Relaxed structures from a DFT study of a Si vacancy near the interface of Si2N2O on Si(001)

They can include metastable forms and reference structures, such as a clean host or a free molecule. Learned potentials proposed many of the starting structures, and made any amorphous part.

A periodic cell (H16N100O50Si321, charge -2), relaxed in HSE06:
487
Lattice="11.5491 11.5491 0 -11.5491 11.5491 0 -0.0578 0.2343 28.0609" pbc="T T T"
O -4.226 7.471 0.079
O 7.35 7.481 0.103
N 11.309 11.724 0.208
N -0.216 11.78 0.169
N 3.525 14.846 0.368
N 1.899 4.589 0.725
Si -4.984 11.51 0.738
Si 6.552 11.483 0.685
Si -2 3.93 0.782
Si -2.055 15.462 0.79
Si -5.68 7.62 0.857
Si 5.896 7.587 0.889
Si 1.332 7.792 0.89
Si -10.17 11.661 0.914
Si 1.387 11.85 0.897
Si 1.333 19.199 0.906
Si -1.102 7.833 1.001
Si 9.701 11.637 1.01
Si -1.847 11.659 0.983
Si 5.116 15.223 0.953
Si -1.087 19.328 1.027
Si 2.937 3.188 1.141
Si 2.093 15.514 1.153
Si -6.349 15.102 1.435
Si 1.831 5.8 2.039
Si 1.906 21.191 2.021
Si -1.941 5.892 2.104
Si -5.593 9.623 2.076
Si 5.96 9.624 2.099
Si 1.888 9.794 2.054
Si 5.858 13.349 2.134
Si -1.925 17.415 2.14
Si 5.573 17.253 2.189
Si -1.934 2.06 2.265
Si -1.803 9.694 2.266
Si -2.011 13.603 2.277
Si -5.856 17.253 2.298
Si -1.785 21.212 2.278
Si 1.696 13.59 2.424
Si 1.916 17.464 2.377
Si -5.823 13.033 2.47
Si -9.465 13.136 2.647
Si -7.642 9.85 3.321
Si -3.92 5.823 3.449
Si 3.894 9.729 3.374
Si -0.035 5.727 3.516
Si 3.723 5.743 3.549
Si 3.836 13.462 3.496
Si -3.852 17.384 3.547
Si 0.003 2.015 3.632
Si -3.777 9.633 3.571
Si 7.787 9.609 3.578
Si 0.088 9.74 3.622
Si -3.876 13.496 3.65
Si 7.692 13.546 3.595
Si -0.066 17.311 3.628
Si 0.116 21.279 3.62
Si 3.825 17.524 3.69
Si -0.169 13.58 3.752
Si -7.697 12.109 4.195
Si -7.717 15.223 4.746
Si 3.807 7.771 4.79
Si -3.857 3.945 4.894
Si -3.871 7.715 4.903
Si 0.013 7.723 4.866
Si -7.686 7.982 4.88
Si 3.843 11.577 4.88
Si 7.721 11.584 4.904
Si -3.884 15.466 4.936
Si 3.845 15.455 4.859
Si -0.005 19.312 4.928
Si 0.021 0.094 4.987
Si 0.004 3.91 4.983
Si -3.815 11.568 4.96
Si -0.024 11.615 5.021
Si -3.849 19.273 4.961
Si -0.067 15.482 5.066
Si -5.914 11.726 6.026
Si -9.456 11.722 6.076
Si 1.999 3.917 6.218
Si 1.932 7.771 6.239
Si 5.714 7.764 6.236
Si 5.771 11.611 6.241
Si -5.872 15.515 6.199
Si 5.757 15.5 6.237
Si -1.948 3.92 6.279
Si -1.925 7.728 6.255
Si -5.793 7.841 6.273
Si 1.942 11.622 6.29
Si 9.62 11.601 6.297
Si 1.944 15.457 6.269
Si -1.924 19.311 6.32
Si 1.945 19.374 6.261
Si -1.941 11.574 6.359
Si -2.004 15.477 6.351
Si -9.604 9.815 7.537
Si -5.83 9.838 7.53
Si -5.799 13.57 7.532
Si -1.945 1.997 7.635
Si -1.936 5.823 7.649
Si 1.943 5.821 7.585
Si 5.736 5.837 7.614
Si -5.809 5.87 7.61
Si 1.908 9.688 7.628
Si 5.746 9.699 7.612
Si -9.616 13.549 7.571
Si 1.934 13.553 7.642
Si 5.768 13.566 7.593
Si 1.952 17.404 7.596
Si -1.951 9.647 7.672
Si 9.607 9.7 7.674
Si -1.96 13.536 7.673
Si -1.952 17.39 7.694
Si -7.704 13.581 8.936
Si 0.012 2.008 8.951
Si -3.884 5.84 8.985
Si 0.024 5.806 8.962
Si 3.825 5.825 8.991
Si -0.005 9.68 9.007
Si 3.833 9.715 8.997
Si 7.657 9.715 9.007
Si -7.714 9.752 8.952
Si -3.926 9.752 8.963
Si -3.917 13.559 8.971
Si -0.008 13.554 8.991
Si 3.857 13.579 8.982
Si 7.673 13.561 8.983
Si -3.902 17.392 9.012
Si 0.027 17.364 8.972
Si 3.834 17.383 8.996
Si 0.038 21.286 8.957
Si -0.003 0.112 10.333
Si 0.012 7.719 10.311
Si -7.717 7.791 10.284
Si -3.913 7.793 10.295
Si 3.83 7.757 10.314
Si 7.657 7.774 10.339
Si -0.009 11.64 10.347
Si -7.709 11.694 10.325
Si 3.842 11.676 10.347
Si 0.031 19.311 10.278
Si 0.003 3.899 10.369
Si -3.892 11.672 10.365
Si 7.66 11.665 10.37
Si -7.731 15.451 10.382
Si -3.892 15.451 10.385
Si 0.004 15.459 10.387
Si 3.824 15.467 10.399
Si 7.669 15.461 10.384
Si -1.946 7.748 11.598
Si -1.913 19.3 11.603
Si -1.93 3.9 11.736
Si -5.826 7.743 11.666
Si 5.728 7.735 11.688
Si 1.925 7.761 11.682
Si -9.626 11.725 11.696
Si -5.822 11.682 11.739
Si -1.939 11.66 11.696
Si 1.919 11.712 11.708
Si 9.62 11.657 11.691
Si -1.939 15.449 11.739
Si 1.932 19.328 11.662
Si 1.9 3.903 11.79
Si 5.734 11.68 11.75
Si -5.819 15.435 11.766
Si 5.742 15.44 11.769
Si 1.902 15.456 11.802
Si -1.924 9.664 12.927
Si 1.911 9.743 12.944
Si -9.638 9.756 12.934
Si -1.915 21.216 12.93
Si -1.976 5.873 13.027
Si -5.852 9.686 12.963
Si 5.701 9.682 12.974
Si -1.965 17.424 13.029
Si -1.893 1.985 13.15
Si 1.925 5.873 13.099
Si -5.803 17.371 13.092
Si 1.928 17.438 13.09
Si 5.747 17.384 13.082
Si -1.894 13.535 13.155
Si 1.893 13.548 13.246
Si -9.657 13.551 13.243
Si -5.829 13.563 13.229
Si 5.724 13.565 13.232
Si -3.882 9.552 14.185
Si 7.675 9.55 14.19
Si -7.774 9.705 14.323
Si 3.778 9.696 14.331
Si 0 9.83 14.265
Si 0.008 21.386 14.267
Si -3.875 5.789 14.44
Si -0.058 6.001 14.369
Si -3.87 17.337 14.441
Si -0.05 17.553 14.369
Si 3.853 5.805 14.495
Si -3.819 13.494 14.506
Si 7.735 13.492 14.505
Si 3.855 17.363 14.488
Si -0.033 2.044 14.671
Si -7.758 13.535 14.691
Si 3.793 13.534 14.691
Si -0.033 13.592 14.672
Si -3.894 11.372 15.579
Si 7.66 11.371 15.583
Si -3.948 7.758 15.713
Si 3.774 7.803 15.717
Si -0.023 8.004 15.658
Si -3.949 19.305 15.716
Si 3.771 19.362 15.709
Si -0.022 19.558 15.657
Si -0.002 4.198 15.835
Si 0.002 15.748 15.83
Si -3.74 3.9 15.876
Si -7.756 11.443 15.904
Si 3.798 11.438 15.902
Si -0.11 11.495 15.933
Si -3.742 15.449 15.881
Si -0.107 23.049 15.936
Si 3.805 4.004 16.072
Si 3.81 15.557 16.063
Si -1.999 8.232 16.902
Si -5.705 10.69 16.886
Si 5.848 10.685 16.888
Si -1.999 19.781 16.9
Si -5.897 8.174 17.044
Si 1.849 7.863 17.084
Si 5.653 8.167 17.056
Si 1.849 19.422 17.081
Si -2.189 11.124 17.152
Si 9.366 11.125 17.157
Si -5.659 15.218 17.223
Si 5.896 15.211 17.215
Si -1.827 4.439 17.293
Si 1.796 4.639 17.324
Si -9.722 11.111 17.271
Si 1.829 11.098 17.257
Si -1.824 15.984 17.291
Si 1.801 16.192 17.312
N 1.685 6.299 18.032
N 1.906 9.441 17.986
N -2.455 9.599 18.041
N 9.098 9.597 18.044
O -2.277 12.55 18.001
O 9.288 12.551 18.009
N 1.686 17.853 18.02
N 1.9 21 17.993
H -1.516 3.366 18.258
N -5.476 13.739 18.257
N 6.088 13.734 18.252
H -1.504 14.913 18.256
O -6.224 7.25 18.406
O 5.33 7.253 18.426
Si -1.783 18.141 18.45
O 1.496 3.496 18.486
Si -1.779 6.596 18.456
O 1.504 15.042 18.467
N -9.616 12.21 18.626
N 1.941 12.201 18.604
N -5.253 16.232 18.626
N 6.305 16.23 18.614
Si -5.403 12.041 18.723
Si 6.158 12.036 18.724
N -3.285 7.171 19.087
N -3.286 18.715 19.089
Si 1.726 2.214 19.442
Si 5.497 5.969 19.43
Si 1.732 13.752 19.412
Si 5.498 17.517 19.409
Si -3.249 8.865 19.474
Si 8.305 8.859 19.475
Si -2.712 13 19.484
Si 8.848 13.003 19.49
Si -4.919 14.801 19.503
Si 6.639 14.802 19.496
N -0.526 7.043 19.641
N -6.696 11.213 19.606
N 4.861 11.205 19.603
N -0.528 18.593 19.63
Si 1.119 6.55 19.69
Si 1.668 9.447 19.693
Si -8.237 11.892 19.727
Si 3.32 11.886 19.709
Si 1.117 18.101 19.674
Si 1.664 21.001 19.701
H -3.646 6.69 19.904
O -4.733 9.395 19.944
O 6.823 9.388 19.948
N -4.068 12.03 19.878
N 7.497 12.023 19.878
H -3.643 18.234 19.909
N 4.104 5.127 20.006
O 0.094 9.645 20.044
N -8.185 13.599 19.992
N 3.372 13.594 19.962
N -3.314 14.56 19.953
N 8.239 14.56 19.962
N 4.108 16.673 19.988
O 0.093 21.193 20.067
N 2.118 7.902 20.346
N 2.112 19.45 20.339
O -1.435 12.716 20.436
O 10.124 12.727 20.447
N -9.014 10.622 20.632
N 2.535 10.624 20.615
Si -0.702 8.395 20.723
Si -7.434 14.962 20.681
Si 4.117 14.957 20.657
Si -0.706 19.933 20.725
N 1.343 5.312 20.799
O -5.292 6.477 20.812
Si -6.039 10.02 20.763
Si 5.514 10.007 20.759
O -5.843 14.66 20.846
O 5.707 14.662 20.832
N 1.342 16.855 20.773
O -5.293 18.007 20.844
N -2.315 8.809 20.933
N 0.803 14.036 20.919
N -2.318 20.353 20.939
N 0.804 2.508 20.957
Si 2.998 17.016 21.232
Si 2.999 5.474 21.254
N -6.822 8.596 21.449
N 4.744 8.58 21.453
Si -0.711 2.079 21.596
Si -4.074 11.894 21.596
Si 7.489 11.879 21.595
Si -0.708 13.614 21.578
Si -3.121 14.81 21.666
Si 8.42 14.805 21.679
O -1.522 3.499 21.789
Si 1.344 3.91 21.831
Si 3.088 8.129 21.816
O -1.511 15.04 21.768
Si 1.338 15.44 21.784
Si 3.075 19.674 21.81
N 3.062 3.885 21.9
N 3.055 15.424 21.87
N -5.542 11.15 22.004
N 6.019 11.136 21.993
H -3.878 4.424 22.12
Si -5.642 7.442 22.102
Si 5.907 7.419 22.14
H -3.856 15.99 22.098
O -0.046 8.162 22.191
O -0.062 19.667 22.192
Si -9.137 10.765 22.31
Si 2.424 10.78 22.291
N -2.856 10.983 22.34
N 8.696 10.969 22.359
N 3.07 6.581 22.525
Si -2.865 9.299 22.478
Si 8.682 9.283 22.489
N -3.519 13.325 22.481
N 8.034 13.311 22.484
N 3.08 18.121 22.503
N -4.371 8.456 22.74
N 7.203 8.4 22.778
O 1.08 11.438 22.842
O -10.475 11.45 22.839
O -7.945 11.677 22.821
O 3.613 11.72 22.758
N -9.008 9.23 22.991
N 2.588 9.257 22.986
N -0.81 1.428 23.21
Si 5.138 11.887 23.231
N -0.805 12.97 23.197
Si -6.416 11.859 23.275
Si -2.419 12.273 23.404
Si 9.134 12.268 23.413
N -6.415 13.573 23.426
N 5.141 13.599 23.381
H -5.545 14.082 23.438
H 6.012 14.105 23.439
N 0.775 15.793 23.417
N 0.812 4.297 23.475
N -6.149 6.36 23.457
N 5.369 6.363 23.514
H 6.899 8.618 23.725
H -4.725 8.743 23.652
Si -0.452 8.083 23.76
Si -0.493 19.566 23.752
Si 0.791 1.098 23.897
O -3.574 6.03 23.875
N -1.814 9.144 23.909
Si 0.8 12.646 23.89
N -1.817 20.668 23.918
Si 3.757 5.961 24.015
N -1.001 6.513 24.016
N -9.394 13.701 23.987
N 2.167 13.7 23.971
O -3.697 17.409 23.968
Si 3.787 17.511 23.982
N -1.096 18.002 23.956
Si -7.72 14.134 24.347
Si 3.835 14.154 24.307
N 3.471 15.867 24.448
Si -0.284 16.602 24.407
N 3.476 4.307 24.488
Si -0.201 5.125 24.499
Si -5 5.973 24.617
Si 2.217 9.364 24.65
Si 2.124 20.855 24.648
Si 1.867 3.697 24.742
Si 1.854 15.268 24.713
Si -5.099 17.523 24.743
N 0.888 8.231 24.84
N 5.46 11.387 24.82
N 0.844 19.672 24.835
Si -2.331 5.928 24.866
H -9.934 10.612 24.934
H 1.801 10.705 24.946
N -6.101 11.347 24.865
N -3.02 11.593 24.905
N 8.568 11.598 24.93
Si -2.393 17.435 24.87
N -1.63 4.364 25.091
H 5.319 10.435 25.124
N -1.703 15.87 25.063
H -6.29 10.404 25.17
Si -2.345 10.056 25.278
Si 9.242 10.056 25.287
O 6.585 16.052 25.291
N 3.211 6.81 25.417
O -11 12.268 25.45
O 0.532 12.257 25.44
N 3.214 18.337 25.383
O -5.226 16.163 25.607
O -5.11 7.162 25.728
O 6.444 7.271 25.731
O 3.495 9.31 25.727
O -8.182 9.293 25.758
N 0.731 16.963 25.805
Si 1.519 18.454 25.849
N 0.741 5.531 25.934
Si 1.524 7.017 25.887
N -7.511 13.538 25.991
N 4.131 13.618 25.966
O -3.468 9.202 26.095
O 8.132 9.23 26.146
Si -6.144 12.528 26.116
Si 5.452 12.554 26.075
N -4.702 13.527 26.14
N 6.901 13.531 26.163
O -2.659 6.683 26.262
O -1.146 10.5 26.286
O -2.668 18.234 26.252
O -1.09 22.03 26.274
N 1.605 3.228 26.409
Si -3.311 12.543 26.38
Si 8.293 12.555 26.404
N -1.775 13.302 26.357
N 9.835 13.301 26.39
N 1.634 14.732 26.367
Si -1.701 3.449 26.529
Si -1.841 14.987 26.508
Si -3.859 7.724 26.597
Si -0.59 12.037 26.552
Si 11 12.016 26.582
Si 6.941 15.19 26.648
Si -3.836 19.305 26.618
Si 3.555 7.969 26.662
Si 3.511 19.481 26.654
Si -4.772 15.127 26.812
Si -8.766 13.729 27.169
Si 2.954 13.945 27.162
Si 0.792 15.91 27.277
N -3.111 3.891 27.416
Si 0.899 4.464 27.373
N 1.976 7.764 27.368
N 1.959 19.125 27.379
O -6.097 11.718 27.527
O 5.47 11.687 27.462
N -3.221 15.442 27.455
O 5.837 15.764 27.635
O -6.865 8.008 27.721
H -1.598 8.206 27.662
O -9.279 12.239 27.656
N -0.789 15.567 27.719
H -1.563 19.688 27.68
N -0.675 4.028 27.783
O 4.701 7.963 27.765
O 2.427 12.523 27.804
O -5.887 15.307 27.93
N -3.399 11.845 28.004
N 8.151 11.838 28.021
